Simulation summary

According to r2SCAN+rVV10, an I atom (in I3Ti; bonded to Ti, and to 3 W of the surface; one of 2 alike) of reacted TiI4 (split into I3Ti (on W) and I (on W)) on bare W(110) (coverage 0.88 per nm²) (remark: other products may be lower) has an I–Ti bond length of 3.06 Å, a min. I-W bond length (to surface) of 2.88 Å, a d_max(I–W_surf) of 3.05 Å and a height relative to the topmost heavy atom of the surface before adsorption of 2.4 Å.